optB88-vdW//r²SCAN+rVV10 gives the reaction O-H* + Hf(OtBu)4 → O-Hf(OtBu)3* + tBuOH (Hf(OtBu)4 = tetrakis(tert-butoxo)hafnium) at a full inhibitor layer of bis(dimethylamino)dimethylsilane (bound by SiMe2(NMe2)2 + H* → SiC4H12N* + C2H7N; 2.1 per nm²), less one molecule per cell, on a-SiO$_{2}$ (4.1 OH/nm²) (1.45 nm² surface unit cell) (remark: not checked against measurements; one patch of a glass that a learned potential made; the reference layer relaxed to a lower form; the slab has a lower form) a ΔE‡ relative to the separated reactants of -0.93 eV, a reaction energy before product desorption, relative to the separated reactants of -1.30 eV and an E(separated products) − E(separated reactants) of -0.95 eV. rev-vdW-DF2//r²SCAN+rVV10 gives the reaction HfCp(NMe2)3 → Hf(C5H5)(NMe2)2* + NMe2* (HfCp(NMe2)3 = (cyclopentadienyl)tris(dimethylamido)hafnium) at a full inhibitor layer of pyridine (bound by pyridine → pyridine*; 2.5 per nm²) on clean Ru(0001) (1.57 nm² surface unit cell) (remark: not checked against measurements; the inhibitors move aside, over an unknown barrier) a ΔE‡ relative to the separated reactants of 1.07 eV, an E$_{a}$ from the adsorbed state of 1.88 eV, a change in transition-state energy due to the inhibitor (inhibited − uninhibited, most favorable site on each) of 2.84 eV and a reaction energy before product desorption, relative to the separated reactants of 0.13 eV. r²SCAN+rVV10 predicts that the reaction N-H* + TaCl5 → N-TaCl4* + HCl on amorphous Si3N4 with 4.3 NH2 and 4.3 NH per nm² (1.16 nm² cell) (remark: this method missed its lab check on barriers; its edge-sharing tetrahedra may be unusually reactive; one patch of a glass that a learned potential made; the slab has a lower form) has a ΔE‡ relative to the separated reactants of -1.05 eV. HSE06-D3(BJ)//r²SCAN+rVV10 predicts that the reaction O-[C6H15Si]* + HfCp(NMe2)3 → O-Hf(C5H5)(NMe2)2* + [C6H15Si]NMe2 (HfCp(NMe2)3 = (cyclopentadienyl)tris(dimethylamido)hafnium) at a full inhibitor layer of butyl(dimethylamino)dimethylsilane (bound by SiMe2(nBu)(NMe2) + H* → SiC6H15* + C2H7N; 2.5 per nm²), less one molecule per cell, on amorphous HfO2 with 6.7 OH per nm² (1.19 nm² cell) (remark: not checked against measurements; from a constrained structure, not a true saddle; one patch of a glass that a learned potential made) has a ΔE‡ relative to the separated reactants of 2.79 eV and an E$_{a}$ from the adsorbed state of 3.82 eV.